crystal & system & method & remark & result \\
\hline
amorphous SiO$_2$ with 4.1 OH/nm² & reaction O-H* + MoO2Cl2 → O-MoO2Cl* + HCl at a full inhibitor layer of tris(dimethylamino)(methyl)silane (bound by SiMe(NMe2)3 + H* → SiC5H15N2* + C2H7N; 1.4 per nm²), cell footprint 1.45 nm² & optB88-vdW//r2SCAN+rVV10 & not checked against measurements; one patch of a glass that a learned potential made; the slab has a lower form & E$_{TS}$ relative to the separated reactants -0.04 eV; E$_a$ from the adsorbed state 0.69 eV; reaction energy with the products still adsorbed, referenced to the separated reactants -0.13 eV; overall energy change of reaction from isolated reactants to isolated products -0.01 eV \\
clean Cu(111) & reaction Hf(OiPr)4 → Hf(OiPr)3* + OiPr* (Hf(OiPr)4 = tetraisopropoxohafnium) at a full inhibitor layer of acetylacetone (enol) (bound by Hacac → C5H7O2* + ½ H2; 2.7 per nm²), less one molecule per cell,, cell footprint 1.48 nm² & r2SCAN+rVV10 & not checked against measurements; from a constrained structure, not a true saddle; the inhibitors move aside, over an unknown barrier & E$_{TS}$ relative to the separated reactants -0.31 eV; E$_a$ from the adsorbed state 0.77 eV; shift of the transition-state energy by the inhibitor, inhibited less uninhibited surface, each at its best site 1.13 eV \\
amorphous Si3N4 with 4.3 NH2 and 4.3 NH per nm² & reaction Ru(tmm)(CO)3 → Ru(tmm)(CO)2* + CO (Ru(tmm)(CO)3 = tricarbonyl(trimethylenemethane)ruthenium) at a full inhibitor layer of butanal (bound by butanal → C4H8O*; 0.9 per nm²), 1.16 nm² cell & rev-vdW-DF2//r2SCAN+rVV10 & not checked against measurements; an unconfirmed saddle; its edge-sharing tetrahedra may be unusually reactive; one patch of a glass that a learned potential made; the slab has a lower form & E$_{TS}$ relative to the separated reactants 1.01 eV; E$_a$ from the adsorbed state 1.64 eV; shift of the transition-state energy by the inhibitor, inhibited less uninhibited surface, each at its best site 0.02 eV \\
hydroxylated m-ZrO$_2$(-111) with 4.5 bridging OH/nm² & reaction O-[C3H9Si]* + Ru(EtCp)2 → O-Ru(EtCp)* + [C3H9Si]EtCp (Ru(EtCp)2 = bis(ethylcyclopentadienyl)ruthenium) at a full inhibitor layer of (dimethylamino)trimethylsilane (bound by SiMe3(NMe2) + H* → SiC3H9* + C2H7N; 3.0 per nm²), less one molecule per cell,, cell footprint 1.33 nm² & HSE06-D3(BJ)//r2SCAN+rVV10 & not checked against measurements; from a constrained structure, not a true saddle & E$_{TS}$ relative to the separated reactants 4.37 eV; E$_a$ from the adsorbed state 5.55 eV \\